NaTbO₂ (#141) | LDA+U | largest local magnetic moment (spin contribution): 5.875 μ_B
BaIrPdO₆ (#149) | LAK | largest local magnetic moment (spin contribution): 1.589 μ_B
HfVSi₂O₇ (#5), 4.5 GPa | r2SCAN meta-GGA | largest local magnetic moment (spin contribution): 2.378 μ_B
InGeCrF₆ (#143) | PBEsol+SOC | largest local magnetic moment (spin contribution): 2.815 μ_B | maximum magnitude of the site-projected orbital moment: 0.041 μ_B
VF₂Cl₂ (#13) | HISS | largest local magnetic moment (spin contribution): 0.847 μ_B
Ba₂CuNiO₄ (#12) | DFT (PBEsol) | largest local magnetic moment (spin contribution): 0.481 μ_B
NiCuC₄N₄ (#63) | r2SCAN+D3(BJ) | largest local magnetic moment (spin contribution): 0.707 μ_B
LuOsH₆ (#166) | r2SCAN meta-GGA (remark: doubtful: the result may have an error that comes from the set-up or the analysis) | largest local magnetic moment (spin contribution): 0.405 μ_B
FeNbO₄ (#30), keeping the ScNbO₄ lattice | MVS | largest local magnetic moment (spin contribution): 4.187 μ_B
MnTe (Cmc21) | optB88-vdW+U+SOC | largest local magnetic moment (spin contribution): 4.441 μ_B | maximum magnitude of the site-projected orbital moment: 0.020 μ_B [experiment: MnTe (NiAs type, P63/mmc): ordered moment 5 μB (for Mn)]
Cd3HgMn2Te6 (P3m1) | DFT-LDA (remark: not the ground state) | largest local magnetic moment (spin contribution): 4.594 μ_B
BaCoSiO₆ (#149), keeping the BaIrSiO₆ lattice | MN15-L | largest local magnetic moment (spin contribution): 2.463 μ_B
Cs₂KMoBrF₅ (#107), under biaxial strain of +3% in the (001) plane | HSE06 hybrid DFT | largest local magnetic moment (spin contribution): 1.974 μ_B | E_strain: 4.652 meV atom⁻¹ | average of the two in-plane principal stresses (tension taken as positive): 0.988 GPa
Cs₂VMnF₆ (#225), keeping the Rb₂VMnF₆ lattice | HSE06 hybrid DFT | largest local magnetic moment (spin contribution): 4.471 μ_B
NiPtCl₆ (#148) | BLYP | largest local magnetic moment (spin contribution): 1.330 μ_B
TiWS₂Te₂ (#187), +1% [112̄0] uniaxial strain | DFT-LDA | largest local magnetic moment (spin contribution): 0.163 μ_B